First-principles data

Task: estimate the r²SCAN result for chalcopyrite copper aluminum disulfide.
Answer: mean on-site force constant Φii of Cu 62 N/m, mean on-site force constant Φii of Al 203 N/m and mean on-site force constant Φii of S 176 N/m